Calculated properties

Formula, Theory, Remark, Result, observed
Mo₂C(111) covered by Cu(111), r2SCAN+rVV10, -, interface separation energy 3.08 J/m2; metal–substrate work of adhesion W_a (not exceeding 2σ_metal) 3.08 J/m2; Young contact angle θ_Y 48.7 °; equilibrium interface separation d_eq 1.32 angstrom, "Cu on Mo2C: work of adhesion 2.5 J/m² (1373 K, liquid metal, nonreactive, contact angle)"
"YPd₃(100) on tetragonal MoO₂(100), lattice match 3", r2SCAN+rVV10, -, work of separation per unit area 1.86 J/m2; shortest film–substrate distance 2.10 angstrom; contact potential difference Φ(YPd₃) − Φ(MoO₂) -2.31 eV, -
P63/mmc Sr(0001) on I41/a BaWO4(101), r2SCAN+rVV10 with HSE06 band edges, this method failed a lab check: a barrier's change between two metals on one substrate, n-type barrier height 0.794 eV; p-type barrier height 5.42 eV, -
film of LuIr₂(111) on Na₂S(111), r2SCAN+rVV10 with HSE06 band edges, this method failed a lab check: a barrier's change between two metals on one substrate, n-type barrier height 0.441 eV; p-type barrier height 3.14 eV, -
2L-SrCl₂(H₂O)₂, r2SCAN+rVV10, -, separation energy per unit area 0.574 J/m2; shear stiffness K_s 32.1 GPa/nm; vdW gap between facing atomic planes 1.41 angstrom, -
monolayer BiOBr on Sb(01-12), r2SCAN+rVV10, -, work per unit area to rigidly separate the interface 0.268 J/m2; interfacial separation d_int 3.59 angstrom; contact work function 4.30 eV; change in E_vac after adding the 2D layer 0.221 eV, -
NaF(100) on Rb₂O(110), r2SCAN+rVV10, -, work of separation per unit area 0.399 J/m2; shortest film–substrate distance 2.40 angstrom; interface dipole 0.581 eV, -
I-42m Cu2CdGeSe4(001) on P42/nmc HfO2(001), r2SCAN+rVV10 with HSE06 band edges, -, hole barrier from Cu₂CdGeSe₄ into HfO₂ 4.32 eV; electron barrier from HfO₂ into Cu₂CdGeSe₄ -1.15 eV, -